Simulation summary

formula & symmetry & system & method & remark & result \\
\hline
V₂CoPd & #123 & - & DFT (PBEsol) & - & density of electronic states g(E) within roughly 0.2 eV on either side of the Fermi level 1.121 states/eV per atom; Fermi velocity averaged over the Fermi surface 3.174 10⁵ m/s; polycrystalline shear modulus in the Voigt-Reuss-Hill approximation 95.56 GPa; E_VRH 252.5 GPa; single-crystal elastic constant C11 430.2 GPa; single-crystal elastic constant C12 107.3 GPa \\
TaIrO₄ & #12 & - & r2SCAN+D3(BJ)-ATM & - & calculated direct band gap 1.524 eV \\
RbAuSeS2 & C2/c & - & PET-MAD-S 1.6+D3(BJ) (machine-learned potential) & without LO-TO splitting & maximum zone-center phonon frequency (no LO-TO splitting) 354 cm^-1 \\
RhNi & #141 & (100)-oriented surface, 3.6 Å thick layer & HSE06 hybrid DFT & - & total magnetic moment per atom 1.10 μB per atom \\
IrAl₆Si₂ & #189 & (101̄0)-oriented surface, 5.8 Å thick layer & DFT (PBEsol) & - & density of electronic states g(E) within roughly 0.2 eV on either side of the Fermi level 0.363 states/eV per atom \\
HfZnGa₆ & #123 & neutral Zn_Hf defect, 32-atom supercell, elemental reference states & PET-OMat-S (machine-learned potential) & - & defect formation enthalpy ΔHf 1.65 eV \\
V₂MoPd & #123 & (110)-oriented surface, 8.7 Å thick layer & vdW-DF3-opt2 & doubtful: it includes the strain energy of another functional's geometry & γ_surf 2.41 J m⁻² \\
Cu2ZnGeTe4 & I-4 & Ti substituting for Cu (site 2 of 2), 1 in 8 & r2SCAN+rVV10 & doubtful: it includes the strain energy of another functional's geometry & substitutional energy 0.11 eV \\
Ru & #166 & (112̄0)-oriented surface, 5.4 Å thick layer & HSE06 hybrid DFT & - & density of electronic states g(E) within roughly 0.2 eV on either side of the Fermi level 0.732 states/eV per atom \\
LaMnF₅ & #15 & Sc_La defect, sublattice concentration 1/4 & DFT-LDA & not the ground state & calculated largest gap near EF 2.148 eV; calculated electronic gap between occupied and empty levels 2.148 eV \\
Cd3Hg4STe6 & Cm & - & r2SCAN meta-GGA & - & calculated electronic gap between occupied and empty levels 0.143 eV \\
Y₂BiSbO₈ & #65 & (010)-oriented surface, 3.6 Å thick layer & DFT-LDA & - & electron affinity (EA) 5.39 eV \\
InSbS3 & C2/m & sheet, 2 layers & r2SCAN+D3(BJ) & - & valence band maximum below the vacuum level 5.99 eV \\
Mn₂Fe₂Co₃ & #44 & - & MACE-MPA-0 (machine-learned potential) & - & incompressibility 115 GPa \\
Mn8Si & I4/mmm & - & vdW-DF2 & - & atomic volume 11.4 Å³/atom \\
UO₃ & #19 & P_O defect (site 1 of 3), sublattice concentration 1/24 & GAM & - & net spin magnetic moment per cell 0.999 μB; highest spin moment of any atom 0.351 μB \\
Mg2GeO4 & Pbam & neutral Mg vacancy, 28-atom cell & r2SCAN meta-GGA & - & net spin magnetic moment per cell 2 μB \\
AgZnIn & P3m1 & - & DFT (PBEsol) & - & calculated band gap 0.00 eV \\
BaAu₄As₂ & #12 & (100)-oriented surface, 12.0 Å thick layer & rVV10 & - & electron work function 4.14 eV \\
Hf₂NbGe & #123 & - & r2SCAN meta-GGA & - & formation energy per atom -0.37 eV per atom \\
PdBiSe & P213 & (001) surface, 9.6 Å film & DFT (PBEsol) & - & γ_surf 0.57 J m⁻² \\
BeZn₆S₄Te₃ & #8 & neutral V_Te defect (next to 2 Be and 2 Zn), 28-atom supercell, elemental reference states & r2SCAN meta-GGA & - & defect formation enthalpy ΔHf 3.36 eV \\
HfPtSe2Te2 & P-3m1 & I substituting for Te, 1 in 8 & HSE06 hybrid DFT & - & density of electronic states g(E) within roughly 0.4 eV on either side of the Fermi level 0.214 states/eV per atom \\
Fe₃Co₄ & #139 & neutral Co_Fe defect (site 1 of 2), 35-atom supercell & PBEsol+DMFT & - & largest lasting magnetic moment of any d shell in the paramagnetic regime 2.377 μB; largest instantaneous d-electron local moment 2.659 μB \\